Computed values

rev-vdW-DF2 predicts that the band of the bend of OH bonded to two Hf (the highest in wavenumber of 3 such; one mode per cell) at the reacting site after the step N-H* + MoO2Cl2 → N-MoO2Cl* + HCl on aminated monoclinic HfO2(001), with 3.8 bridging NH2 and 3.8 bridging OH per nm² (1.1 nm² cell) (remark: such values missed their lab check in r2SCAN+rVV10; the product may have lower forms) has a harmonic normal-mode frequency of 1241 cm^-1.
r²SCAN+rVV10 gives a gain peak (mostly the antisymmetric C-H stretch of CH3 bonded to Si; the higher in wavenumber of 2 such) in the infrared difference spectrum (after less before, reacting groups only, field normal to the surface, 20 cm-1 line width) of the step SiMe3(NMe2) → SiMe3* + NMe2* on pristine Rh(111) (1.0 nm² cell) (remark: such values missed their lab check in r2SCAN+rVV10; the product may have lower forms) a harmonic normal-mode frequency of 3061 cm^-1.